First-principles data

PBEsol gives CuRh5Al9 (R3) (at 6 GPa) a N(E) within ~0.4 eV of E$_F$ of 0.420 states/eV per atom.

HISS+SOC gives AgTeS$_2$ (Pmn2$_1$, orthorhombic) a N(E) within ~0.2 eV of E$_F$ of 0.116 states/eV per atom.

rVV10 gives C$_8$H$_{28}$F$_6$N$_2$O$_4$V$_2$ (P-1, triclinic) (at 0.5 GPa) an atomic volume of 8.4 Å3/atom.

HSE06 gives AuK$_2$Cs$_3$As$_2$ (R-3m, rhombohedral) an a-axis lattice constant of 6.070 angstrom, a cell length c of 27.90 angstrom, a mass per unit volume of 4.609 g/cm3 and a mean distance to the closest neighbouring atom of 3.182 angstrom.